formula	symmetry	functional	magnetic moment per atom [μB per atom]
ZrTi2Ta	P4/mmm	r2SCAN	0.0